* SiOCH, modeled as methylated amorphous SiO2 with 2.8 Si-CH3 and 1.4 OH per nm², reaction OH* + pyrrole → NC4H4* + H2O, surface cell area 1.45 nm², p = 10 Pa: transition-state theory on r2SCAN+rVV10 (remark: this method missed its lab check on sticking probabilities; one patch of a glass that a learned potential made; the slab may have a lower form) log10 of the site-normalised net rate (s⁻¹) at 150 °C, parallel reactions not considered -15.5, log10 of the site-normalised net rate (s⁻¹) at 250 °C, parallel reactions not considered -12.6, log10 of the site-normalised net rate (s⁻¹) at 350 °C, parallel reactions not considered -10.6, log10 of the site-normalised net rate (s⁻¹) at 450 °C, parallel reactions not considered -9.1
* amorphous Si3N4 film surface with NH2 and NH site densities of 4.3 and 4.3 nm⁻², respectively, reaction [C2H3O2]* + RuCpEt(CO)2 → [C2H3O2]Ru(C5H5)Et(CO)* + CO (RuCpEt(CO)2 = dicarbonyl(cyclopentadienyl)(ethyl)ruthenium) at a full inhibitor layer of acetic acid (bound by AcOH + NH2* → C2H3O2* + NH3; 4.3 per nm²), surface cell area 1.16 nm², p = 10 Pa: transition-state theory on rev-vdW-DF2//r2SCAN+rVV10 (remark: not checked against measurements; from a constrained structure, not a true saddle; its edge-sharing tetrahedra may be unusually reactive; one patch of a glass that a learned potential made; the separated products may be too high; the slab has a lower form; with estimated vibrations) log10 of the site-normalised net rate (s⁻¹) at 150 °C, parallel reactions not considered -22.0, log10 of the site-normalised net rate (s⁻¹) at 250 °C, parallel reactions not considered -18.5, log10 of the site-normalised net rate (s⁻¹) at 350 °C, parallel reactions not considered -16.1